DFT results

r2SCAN run on O-vacancy defect near the interface between GeO₂ and Ge(001), 2.5 Å into a-GeO₂ from interface 2, 2 Ge neighbors (EF = E_VBM of Ge, μ set by O₂ molecules) (remark: one site in one model; not converged with the cell's size; not checked against measurements) finished: defect formation energy E_f for q = +1 = 4.48 eV
LAK ΔSCF on r2SCAN geometries run on monoclinic ZrO₂(010) sandwiched between TiN(001) electrodes with an excess of 5.5 O atoms/nm², Zr atom (bonded to 6 O at 2.05 to 2.15 Å; 3.5 Å from the defect's centre; 3.4 Å into the monoclinic ZrO2(010) from the electrode's outer plane) at La on Zr's site (2.8 Å into the monoclinic ZrO2(010) from the electrode's outer plane) in a stack (remark: atoms' shifts narrowly missed their lab check; one small model of the interface; includes a wider rearrangement of the stack; without the defect, a final state screened by an electron from the metal, up to 1 eV under the poorly screened one; a final state screened by an electron from the metal, up to 1 eV under the poorly screened one) finished: Zr 3d core-level shift relative to the same atom in the defect-free structure = -0.20 eV
transition-state theory with Eckart tunneling on ωB97M-V//ωB97X-D3(BJ) run on metathesis reaction WF₆ + SiH₂I₂ → WF₅I + SiH₂FI in the gas phase (remark: not checked against measurements) finished: log10 k_HPL at 100 °C (k in cm³/molecule/s) = -33.0, log10 k_HPL at 200 °C (k in cm³/molecule/s) = -29.2, log10 k_HPL at 300 °C (k in cm³/molecule/s) = -26.7, log10 k_HPL at 400 °C (k in cm³/molecule/s) = -24.9
r2SCAN-D4//ωB97X-D3(BJ) run on product adduct in the gas-phase ligand-exchange reaction of RhCl₃ with AlH₃ to give RhHCl₂ and AlH₂Cl, total electron spin 0 (remark: not checked against measurements; a ground state's spin is unsure) finished: enthalpy minus the summed enthalpies of the isolated reactants, all at 298 K = -460.6 kJ/mol
HSE06 run on SiO2 on the polar faces of 4H-SiC (model 2), Si atom (bonded to 4 C at 1.84 to 1.92 Å; 1.8 Å from the defect's centre; 1.3 Å into the 4H-SiC from the interface at the C face (000-1) of 4H-SiC) at a C dangling bond (backed by three Si) (charge 0; spin moment 1 μB; 0.9 Å into the 4H-SiC from the interface at the C face (000-1) of 4H-SiC) in a stack (remark: one small model of the interface) finished: ground-state Si partial charge from intrinsic atomic orbitals = 1.05 e
optB88-vdW//rev-vdW-DF2 run on SiCl₂CH₃* → CH₃* + SiCl₂* over the Si-terminated (011) facet of PtSi (b < a < c) (remark: the same calculation in rev-vdW-DF2 missed its lab check) finished: forward activation barrier from the adsorbed reactant = 1.46 eV
optB88-vdW//rev-vdW-DF2 run on adsorbed SiO on Si-terminated TaSi₂(101̄2) (remark: the same calculation in rev-vdW-DF2 missed its lab check on binding energies) finished: G_ads (harmonic), 10 Pa, 200 °C = -1.34 eV, G_ads (harmonic), 10 Pa, 300 °C = -1.09 eV, G_ads (harmonic), 10 Pa, 400 °C = -0.84 eV
PBEsol on HSE06 geometries run on beta-Si₃N₄, C_Si–V_Si, charge 0, spin 1, about C1 symmetry, nucleus: N with 1 N at 1.37 Å and 2 Si at 1.84 to 1.85 Å, 3.12 Å from the atom with the most spin (remark: the ground state is unsure) finished: ¹⁴N Fermi contact hyperfine constant = 13.2 MHz, dipolar hyperfine coupling T of ¹⁴N (A∥ = A_iso + 2T) = 11.5 MHz, ¹⁴N quadrupole coupling constant e²qQ/h = 3.62 MHz, Voronoi atomic spin population ρ = 0.429 electrons
LDA on r2SCAN geometries run on hexagonal SiC (P6₃mc, no. 186), glide on (0001) with slip vector 1/3[21̄1̄0], p-type 4H, shuffle set, hole carrier density 10×10²⁰ h⁺/cm³ (remark: not checked against measurements) finished: γus (normal relaxation only) = 3929 mJ/m²
PBEsol + a wind-force scattering model run on Ir (Fm-3m), jump of one solute Pd atom into a neighboring Ir vacancy, 2.72 Å jump with fractional vector 0, 0.5, 0.5 (remark: the same calculation in r2SCAN missed its lab check; the calculated sign isn't robust; its sign is often wrong in transition metals) finished: electromigration wind-force coefficient K, Z*_wind × ρ, with j parallel to the jump vector (negative = force in the direction of electron flow) = -8 micro-ohm cm
r2SCAN-D4//ωB97X-D3(BJ) run on gaseous CF2=CFCH=CH2, name: 1,1,2-trifluoro-1,3-butadiene finished: adiabatic ionization potential = 8.53 eV
HSE06 on r2SCAN geometries run on In-Ga-Zn oxide (amorphous, 5:1:3 metal atomic ratio), Zn atom (bonded to 3 O; 2.64 Å from the defect) at interstitial H (charge -1; as a hydroxyl; nearest metals Zn at 2.3 Å, Zn at 2.6 Å, Zn at 2.6 Å, In at 2.7 Å and Ga at 3.0 Å) (remark: such values missed their lab check; a learned potential made the glass; it may ionize in a larger cell; metals trap two of the electrons, and in HSE06 such forms are almost never as stable as charge +1) finished: ⁶⁷Zn NMR quadrupolar coupling parameter C_Q = -14.6 MHz